At the PBEsol level, the band of the C-C stretch of CH3 bonded to C (mixed with the skeletal bend at SiH2 bonded to N and O; bend of OH bonded to Ga and In; the 4th highest in wavenumber of 4 such; one mode per cell) at the reacting site before the step O-SiH2(NHtBu)* + H2O → O-SiH2(OH)* + tBuNH2 (earlier: SiH2(NHtBu)2 binds at O-H and loses NHtBu as tBuNH2) on amorphous InGaZnO4 slab bearing 6.9 OH per square nanometer of surface (1.2 nm² cell) (remark: one small patch, and a learned potential made the glass) shows a bond length averaged over the stretching bonds of 1.527 angstrom.
At the rev-vdW-DF2 level, the band of the O-H stretch of weakly hydrogen-bonded OH bonded to Si (mixed with the O-H stretch of hydrogen-bonded OH bonded to Hf; one mode per cell) at the reacting site after the step O-HfBr3* + H2O → O-HfBr2(OH)* + HBr (earlier: HfBr4 binds at O-H and loses Br as HBr) on α-cristobalite SiO2(101) with a single-silanol density of 4.9 nm⁻² (1.6 nm² cell) (remark: the product may have lower forms) shows a bond length averaged over the stretching bonds of 0.983 angstrom.
According to r²SCAN+rVV10, the band of the Si-N stretch of N bonded to two C, Hf and Si (mixed with the symmetric Si-C stretch of CH3 bonded to Si; symmetric N-C stretch of CH3 bonded to N; one mode per cell) at the reacting site after the step SiMe2(NMe2)2 → SiMe2(NMe2)* + NMe2* on bare (-111) surface of monoclinic HfO2 (1.3 nm² cell) (remark: the product may have lower forms) has a bond length averaged over the stretching bonds of 1.804 angstrom, a longitudinal interatomic force constant (Cartesian IFC) of the bond of 12.7 eV/Å² and a participation of the named motion in the band of 31 %.
According to PBEsol, the band of the N-H stretch of hydrogen-bonded NH2 bonded to Si (the higher in wavenumber of 2 such; one mode per cell) at the reacting site before the step N-H* + N-Hf(NH2)3* → (N)2Hf(NH2)2* + NH3 (earlier: HfCl4 binds at N-H and loses Cl as HCl, then NH3 replaces the grafted group's Cl with NH2, releasing HCl (three times)) on (0001)-oriented β-Si3N4 with 6.0 NH2 and 6.0 NH surface species per nm² (1.5 nm² cell) has a bond length averaged over the stretching bonds of 1.041 angstrom.
According to rev-vdW-DF2, the band of the Al-C stretch of CH3 bonded to Al and Mo (mixed with the Mo-C stretch of CH3 bonded to Al and Mo; one mode per cell) at the reacting site after the step AlMe3 → AlMe2* + Me* on clean Mo(110) (1.1 nm² cell) (remark: the product may have lower forms) has a bond length averaged over the stretching bonds of 2.111 angstrom.
According to r²SCAN+rVV10, the band of the Ge-H stretch of GeH bonded to Ge and two Si (one mode per cell) at the reacting site after the step SiHCl3(g) → SiCl3* + H* (at the two atoms of one dimer (bare Ge and bare Ge)) on silicon (001) (clean, 2x1 reconstruction) (2.4 nm² cell) (remark: the product may have lower forms) has a bond length averaged over the stretching bonds of 1.538 angstrom and a longitudinal interatomic force constant (Cartesian IFC) of the bond of 15.3 eV/Å².
At the r²SCAN+rVV10 level, the band of the Hf-Si stretch of Si bonded to three Ge and Hf (mixed with the motion of the slab's own bonds; one mode per cell) at the reacting site after the step Si-H* + HfCl4 → Si-HfCl3* + HCl on Si0.5Ge0.5(100)-(2×1), with one H on each dimer atom (1.2 nm² cell) (remark: one random arrangement of the alloy; the product may have lower forms) shows a bond length averaged over the stretching bonds of 2.638 angstrom and a longitudinal interatomic force constant (Cartesian IFC) of the bond of 7.6 eV/Å².
At the r²SCAN+rVV10 level, the band of the antisymmetric W-F stretch of F bonded to Ru and W (the higher in wavenumber of 2 such; one mode per cell) at the reacting site before the step WF5* → WF4* + F* (earlier: WF6 dissociates at its bond to F) on clean Ru(0001) (1.0 nm² cell) shows a bond length averaged over the stretching bonds of 1.983 angstrom and a longitudinal interatomic force constant (Cartesian IFC) of the bond of 11.6 eV/Å².